Calculated properties

Crystal, Space group, Method, Remark, K/G, Compressional wave velocity [km/s], S-wave velocity V_S [km/s], Debye velocity [km/s], θ_Debye [K], Minimum lattice thermal conductivity κ_min [W/(m K)]
Ca2Rh4AgSb3 (calcium rhodium silver antimonide), #115, r²SCAN, "metallic, and in good metals electrons carry most of the heat", 3.90, 4.36, 1.91, 2.15, 234, 0.61
Y-Rh-Cu-Al compound Y2RhCuAl4, #38, r²SCAN, "metallic, and in good metals electrons carry most of the heat", 1.64, 5.81, 3.37, 3.74, 421, 1.0